Task: estimate the rev-vdW-DF2 result for the band of the bend of OH bonded to Si (mixed with the Si-O stretch of OH bonded to Si; motion of the slab's own bonds; 3 modes per cell) at the reacting site after the step O-SiMe3* + AlMe3 → O-AlMe2* + SiMe4 (earlier: SiMe3(NMe2) binds at O-H and loses NMe2 as HNMe2) on low-cristobalite SiO2(101) (single-silanol coverage: 4.9 nm⁻²) (simulation cell of 1.6 nm²) (remark: such values missed their lab check in r2SCAN+rVV10; the product may have lower forms).
Answer: intensity-weighted mean harmonic frequency 871 cm^-1

Task: estimate the r2SCAN+rVV10 result for the band of the Si-O stretch of OH bonded to Si (5 modes per cell) at the reacting site before the step O-H* + MoO2Cl2 → O-MoO2Cl* + HCl on Si(111) with a full monolayer of OH groups in on-top sites (simulation cell of 1.2 nm²) (remark: an idealized termination).
Answer: intensity-weighted mean harmonic frequency 834 cm^-1 and harmonic vibrational frequency upon H-to-D isotopic substitution 834 cm^-1

Task: estimate the DFT (PBEsol) result for the band of the twist of NH2 bonded to Hf and Si (mixed with the rock of NH2 bonded to Hf and Si; the lower in wavenumber of 2 such; one mode per cell) at the reacting site before the step N-HfCl(NH2)2* + NH3 → N-Hf(NH2)3* + HCl (earlier: HfCl4 binds at N-H and loses Cl as HCl, then NH3 replaces the grafted group's Cl with NH2, releasing HCl (twice)) on β-phase Si3N4 (0001) surface with areal densities of 6.0 NH2/nm² and 6.0 NH/nm² (simulation cell of 1.5 nm²) (remark: such values missed their lab check in r2SCAN+rVV10).
Answer: harm. freq. 920 cm^-1

Task: estimate the r2SCAN+rVV10 result for the band of the skeletal bend at Si bonded to C, two Cl and two O (one mode per cell) at the reacting site after the step O-H* + Si(nPr)Cl3 → O-Si(nPr)Cl2* + HCl on OH-covered monoclinic HfO2(-111) (2.3 terminal OH nm⁻², 2.3 bridging OH nm⁻²) (simulation cell of 1.3 nm²) (remark: such values missed their lab check in r2SCAN+rVV10; the product may have lower forms).
Answer: harm. freq. 415 cm^-1 and harmonic vibrational frequency upon H-to-D isotopic substitution 397 cm^-1